Simulation summary

Ga at the Cu/SiO2 coincidence phase boundary, (111) plane of Cu against the O-terminated (0001) plane of α-quartz SiO2, solute coverage 1 atom per 0.66 nm², 4:1 coincidence cell, 0° rotation, SiO2 strained 2.8% and 2.8% by r²SCAN (remark: not checked against measurements; an idealized interface, with no sites tried inside the SiO2) => segregation energy at the most stable site, relative to a substitutional site in bulk Cu (negative = favorable segregation) -0.53 eV
Mn at the coincidence interface of Cu(111) with two sheets of 2H-MoS2, most compressed Cu site substituted (one solute per 1.04 nm²), 19:12 commensurate cells, misorientation 6.6°, MoS2 strains -0.2% and -0.2% by r²SCAN+rVV10 (remark: not checked against measurements; an idealized interface, with no sites tried inside the MoS2) => solute segregation energy, referenced to a substitutional site in bulk Cu (negative values favour segregation) 0.06 eV
Be at the coincidence interface of Cu(111) with bcc Ta(110), on the most compressed Cu site, 1 solute/0.78 nm², 14:10 surface cells, twisted by 10.2°, Ta strained by 3.1% and -2.7% in plane by r²SCAN (remark: not checked against measurements; an idealized interface, with no sites tried inside the Ta) => solute segregation energy, referenced to a substitutional site in bulk Cu (negative values favour segregation) -0.07 eV
F at the Cu(111)/Ti(0001) coincidence interface, Γ = 1/0.66 atoms/nm², 4:3 interface supercell, twisted by 30°, Ti lattice strained -0.6% and -0.6% by RPBE (remark: not checked against measurements; an idealized interface, with no sites tried inside the Ti) => segregation energy at the most stable site, relative to a substitutional site in bulk Cu (negative = favorable segregation) -2.26 eV
Re at the Σ3 (112)[1-10] symmetric tilt grain boundary in fcc Cu, one solute atom per 0.63 nm² by RPBE (remark: the same calculation in r2SCAN missed its lab check) => segregation energy at the most stable site, relative to a substitutional site in bulk Cu (negative = favorable segregation) -0.08 eV
W solute at the Cu(111)∥BLG coincidence-lattice interface, 1 solute per 0.66 nm², 12:13 surface-cell coincidence, twist 16.1°, graphene strain -1.5% and -1.5% by rev-vdW-DF2 (remark: not checked against measurements; an idealized interface, with no sites tried inside the graphene) => segregation energy at the most stable site, relative to a substitutional site in bulk Cu (negative = favorable segregation) 0.02 eV